Computed values

Compound	Case	Functional	Remark	Hf 4f7/2 BE shift from the substrate signal [eV]
amorphous HfO2 with 6.7 F per nm²	surface Hf atom (bonded to 5 O and F, and to F of the adsorbate; 3.3 Å below the adsorbate-free surface's top heavy atom) beside intact adsorbed MoF6, coverage 0.84 per nm²	HSE06 ΔSCF on r²SCAN+rVV10 geometries	its lab check passed, but had no case like this; one small patch, and a learned potential made the glass; the surface is metastable, as it has a lower form; a bond of the surface opens; less sure for a transition metal in a compound	0.53